HSE06 gives interstitial H near the interface of nitrided SiO2 on Si(110) (5.1 Å from interface 2 in a-SiO2, bonded to 1 O for q = +1 and to 1 Si for q = -1) (remark: one site in one model; one charge is only metastable; its depth differs with its charge; this method missed its lab check) an Et − Ev (0/-1), a-SiO2 of 3.40 eV and a trap depth below the conduction band of amorphous SiO2, 0/-1 transition of 4.07 eV.
HSE06 gives a Ge vacancy near the SiO2/strained Si0.5Ge0.5(001) interface (in-plane lattice parameter of Si) (depth in Si0.5Ge0.5 = 2.0 Å relative to interface 2, first-shell neighbours 1×Ge, 3×Si) (remark: one site in one model; one charge is only metastable; the defect moves or rebonds away from this site; includes a wider rearrangement of the stack; not converged with the cell's size; this method missed its lab check) an Et − Ev (+1/0), a-SiO2 of 3.68 eV, a trap depth below the conduction band of amorphous SiO2, +1/0 transition of 3.80 eV, a (0/-1) charge transition level above the VBM of Si0.5Ge0.5 of 1.04 eV, a (0/-1) charge transition level below the CBM of Si0.5Ge0.5 of -0.30 eV, an Et − Ev (0/-1), a-SiO2 of 5.72 eV and a trap depth below the conduction band of amorphous SiO2, 0/-1 transition of 1.75 eV.
HSE06 predicts that an O vacancy near the interface of SiO2 on GaN(1-100) (0.7 Å into the amorphous SiO2 from interface 1, at a site bonded to 1 Ga + 1 Si) (remark: one site in one model; this method missed its lab check) has an Et − Ev (+1/0), a-SiO2 of 2.12 eV and a trap depth below the conduction band of amorphous SiO2, +1/0 transition of 5.35 eV.